Simulation summary

Task: estimate the PET-OMat-S (machine-learned potential) result for Zr6NO in R-3 (remark: without LO-TO splitting).
Answer: highest-frequency Γ mode without LO–TO splitting 496 cm⁻¹

Task: estimate the PET-OMat-S (machine-learned potential) result for Ga3Te2Se2 in C2/m.
Answer: formation energy per atom -0.3 eV per atom

Q: What does PBEsol+SOC give for Fe7Si2O12 in C2/c?
A: The theoretical bandgap is 0.0 eV.

Task: estimate the DFT (LDA) result for Pb2CuO2Cl2 in I4/mmm.
Answer: volume 17 Å³ per atom